DFT results

Within r2SCAN-D4/SMD//B3LYP-D4, the aqueous reaction Si(OH)3-NHSiH3 + HF2⁻ (Si–N scission, SiN_x cluster model) (with 6 extra explicit water molecules and 1 M etchant, via an associative route other than the lowest route identified) (remark: this method missed its lab check; ωB97M-V's Si-N barriers are far below those from measured etch rates) is found to have a ΔG‡(25 °C, largest rise from reactants or any earlier minimum) of 48.8 kJ/mol. Within ωB97M-V/SMD//B3LYP-D4, the SiH2(GeH3)-GeH3 + H2O2 reaction in water (Si–Ge bond oxidation, cluster model of SiGe) (2 additional explicit water molecules, 1 M etchant, stepwise oxidation) (remark: this method missed its lab check; ωB97M-V's barriers for Ge and SiGe are far above those from measured etch rates) is found to have a ΔG‡(25 °C, largest rise from reactants or any earlier minimum) of 129.9 kJ/mol, a log10 of the Eyring rate constant per bond (s⁻¹) at 25 °C and 1 M etchant of -10.0 and a per-bond log_10(k_TST/L mol⁻¹ s⁻¹) at 25 °C in the dilute limit of -10.0.